Simulation summary

Y₅GaS₅ (C2/m, monoclinic) by r2SCAN -> plasma frequency 1.11 eV, rms Fermi velocity 2.94 ×10⁵ m/s, resistivity times mean free path 128 ×10⁻¹⁶ Ω m², lowest plasma frequency 0.98 eV, highest plasma frequency 1.18 eV, resistivity times mean free path along best axis 116 ×10⁻¹⁶ Ω m²
Zr₄RhAl (I422, tetragonal) by r2SCAN -> plasma frequency 2.89 eV, rms Fermi velocity 2.86 ×10⁵ m/s, resistivity times mean free path 18.0 ×10⁻¹⁶ Ω m², lowest plasma frequency 2.11 eV, highest plasma frequency 4.03 eV, resistivity times mean free path along best axis 10.2 ×10⁻¹⁶ Ω m²
Hf₄PtGa₃ (Pmm2, orthorhombic) by r2SCAN -> plasma frequency 3.24 eV, rms Fermi velocity 3.89 ×10⁵ m/s, resistivity times mean free path 19.3 ×10⁻¹⁶ Ω m², lowest plasma frequency 1.91 eV, highest plasma frequency 4.07 eV, resistivity times mean free path along best axis 12.3 ×10⁻¹⁶ Ω m²
Ba₂PdAu₃Ge₄ (P4̄m2, tetragonal) by r2SCAN -> plasma frequency 4.56 eV, rms Fermi velocity 6.01 ×10⁵ m/s, resistivity times mean free path 15.2 ×10⁻¹⁶ Ω m², lowest plasma frequency 2.87 eV, highest plasma frequency 5.21 eV, resistivity times mean free path along best axis 11.6 ×10⁻¹⁶ Ω m²
ScNi₂Sn (P6₃/mmc, hexagonal) by r2SCAN -> plasma frequency 4.26 eV, rms Fermi velocity 4.38 ×10⁵ m/s, resistivity times mean free path 12.5 ×10⁻¹⁶ Ω m², lowest plasma frequency 3.00 eV, highest plasma frequency 4.77 eV, resistivity times mean free path along best axis 10.2 ×10⁻¹⁶ Ω m²
ZrPdPt₄ (Cmcm, orthorhombic) by r2SCAN -> plasma frequency 3.96 eV, rms Fermi velocity 4.10 ×10⁵ m/s, resistivity times mean free path 14.1 ×10⁻¹⁶ Ω m², lowest plasma frequency 3.49 eV, highest plasma frequency 4.32 eV, resistivity times mean free path along best axis 12.0 ×10⁻¹⁶ Ω m²
Ba2Sn8Sb (P-1) by r2SCAN -> plasma frequency 3.49 eV, rms Fermi velocity 5.86 ×10⁵ m/s, resistivity times mean free path 26.0 ×10⁻¹⁶ Ω m², lowest plasma frequency 2.76 eV, highest plasma frequency 4.26 eV, resistivity times mean free path along best axis 18.6 ×10⁻¹⁶ Ω m²
FeCoPd3 (P21/m) by r2SCAN -> plasma frequency 5.11 eV, rms Fermi velocity 4.86 ×10⁵ m/s, resistivity times mean free path 12.6 ×10⁻¹⁶ Ω m², lowest plasma frequency 4.97 eV, highest plasma frequency 5.21 eV, resistivity times mean free path along best axis 11.9 ×10⁻¹⁶ Ω m²